finite-field PBEsol predicts that those unreacted O-H bonds that were held in place (1 per cell) around the step O-H* + (O)2HfCl2* → (O)3HfCl* + HCl (earlier: HfCl4 binds at O-H and loses Cl as HCl, then the grafted group loses Cl as HCl to another O-H; one surface proton had also moved) on hydroxylated m-HfO2(001) with 7.6 bridging OH/nm² (cell area 1.1 nm²) (remark: not checked against measurements; each bond is taken as a local mode) has a total integrated IR intensity of their stretching bands before the step (out-of-plane polarization) of 8 km/mol. finite-field PBEsol predicts that those unreacted O-H bonds that were held in place (2 per cell) around the step O-HfCl3* + glycol → O-HfCl2(OCH2CH2OH)* + HCl (earlier: HfCl4 binds at O-H and loses Cl as HCl) on α-cristobalite SiO2(101) surface with 4.9 single silanol groups per nm² (cell area 1.6 nm²) (remark: not checked against measurements; another conformer than in r2SCAN+rVV10; each bond is taken as a local mode) has a total integrated IR intensity of their stretching bands before the step (out-of-plane polarization) of 21 km/mol. finite-field PBEsol gives those unreacted N-H bonds that were held in place (21 per cell) around the step N-H* + Mo(NtBu)2(NMe2)2 → N-Mo(NtBu)2(NMe2)* + HNMe2 on β-Si3N4(0001) with NH2 and NH coverages of 6.0 and 6.0 nm⁻² (cell area 1.5 nm²) (remark: not checked against measurements; each bond is taken as a local mode) a total integrated IR intensity of their stretching bands before the step (out-of-plane polarization) of 231 km/mol. finite-field PBEsol predicts that those unreacted O-H bonds that were held in place (2 per cell) around the step O-H* + HfCl4 → O-HfCl3* + HCl on (OH + H)/AlN(10-10) at full coverage (one OH atop each surface Al, one H atop each surface N) (cell area 0.9 nm²) (remark: not checked against measurements; each bond is taken as a local mode) has a total integrated IR intensity of their stretching bands before the step (out-of-plane polarization) of 21 km/mol. finite-field PBEsol predicts that those unreacted C-H bonds that were held in place (36 per cell) around the step SiH2(g) + H* → SiH3* (at a surface Si atom at a step's edge; with very narrow terraces) on H-terminated 4H-SiC(000-1) with bilayer steps (cell area 2.6 nm²) (remark: not checked against measurements; the product may have lower forms; each bond is taken as a local mode) has a sum of the infrared intensities of their stretching vibrations after the step, for light polarized along the surface normal of 25 km/mol.